Ti2Pt2GeSi (P-4m2, #115) by DFT (LDA) => E_form -0.9 eV atom⁻¹
LaYLuAlO6 (R3), 1 + 1 superlattice by SevenNet-0 (machine-learned potential) => isotropic shear modulus μ (Hill approximation) 56.27 GPa, Hill Young's modulus EH 149.5 GPa, stiffness matrix element C11 243.6 GPa, stiffness matrix element C12 128.3 GPa, stiffness matrix element C13 94.08 GPa, stiffness matrix element C33 200.6 GPa
CsCl-type CuPd, superlattice with a 1 + 1 repeat by DFT-PBE (remark: doubtful) => DOS near EF (about ±0.4 eV) 0.644 states/eV per atom
zirconium disulfide, ultrathin sheet, 180°-twisted bilayer with S directly above non-interfacial S by DFT (LDA) (remark: doubtful) => valence band maximum below the vacuum level 6.5 eV
Co2Pd2GeSi3 (Pm, #6) by DFT-PBEsol => mean nearest-neighbour (NN) distance of palladium for a coordination number of 10 2.640 Å
CoPtPdNi (Pmmm, #47) by DFT-PBE => E_form 0.0 eV atom⁻¹
La4Sb2F4BrCl (Pmm2, #25), superlattice with a 2 + 2 repeat by DFT-PBE => mean nearest-neighbour (NN) distance of bromine for a coordination number of 9 3.205 Å
hafnium disulfide, ultrathin sheet, 2L, θ = 180°, S atop Hf by PBE+D3(BJ) => a-axis lattice constant 3.606 Å, mean NN distance 2.539 Å, thickness excluding van der Waals radii 8.768 Å, distance between the centres of the two layers 5.860 Å
Zn2Cd2S2TeSe (Fmm2, #42), superlattice with a 1 + 1 repeat by DFT-PBE => conduction-band effective mass 0.09 m0
InGaSbBi (R3m, #160), superlattice with a 2 + 2 repeat by PBE+D3 (remark: doubtful: it includes the strain energy of another functional's geometry) => E_form 0.0 eV atom⁻¹
Ta2Nb2C2TeS (Pmm2, #25), superlattice with a 3 + 3 repeat by PET-OMAD-S (machine-learned potential) => E_form -0.3 eV atom⁻¹
PbSiSnGe (Pm, #6), superlattice with a 2 + 2 repeat by DFT (LDA) => DOS near EF (about ±0.4 eV) 0.177 states/eV per atom